Calculated properties

In3Ga3PSb5 (space group Pmm2), neutral In vacancy (next to 4 Sb), 24-atom cell, from the pure elements | r²SCAN+SOC (remark: doubtful: it includes the strain energy of another functional's geometry) | formation energy E_f 2.46 eV